indium gallium zinc oxide in P2/m, No. 10, vacancy–Li defect pair (V_O–Li_Zn), Ga and Zn ordered in rows, charge -1, on the O site with 1 Zn at 1.98 Å and 3 In at 2.15 to 2.17 Å, atom: O with 2 Ga at 1.86 to 2.10 Å, 1 Li at 1.92 Å and 1 Zn at 1.95 Å, 1.9 Å from the defect | r2SCAN ΔSCF (remark: such values missed their lab check) | core-level O 1s binding-energy shift (relative to the same site in the perfect crystal) -0.69 eV | core-level O 1s binding-energy shift (relative to the mean over O's sites in the perfect crystal) -0.62 eV | initial-state part of the O 1s shift (relative to the same site in the perfect crystal) -0.74 eV | final-state (screening) part of the O 1s shift (relative to the same site in the perfect crystal) 0.05 eV